{"compound": "interfacial O-vacancy–2H complex at the Al2O3/In0.5Ga0.5As(001) interface with As termination", "system": "a-Al2O3, 1.0 Å from interface 1 = upper As-terminated In0.5Ga0.5As(001) surface in contact with Al2O3", "method": "r²SCAN", "remark": "one site in one model; this method missed its lab check", "As–H separation at charge state 0 [Å]": 1.496, "harmonic As-H stretching-mode wavenumber (q = 0) [cm⁻¹]": 2285, "anharmonic As–H stretching frequency, charge state 0 [cm⁻¹]": 2213, "harmonic As–deuterium stretch wavenumber, q = 0 [cm⁻¹]": 1627, "anharmonic As-D stretching frequency, charge state 0 [cm⁻¹]": 1590}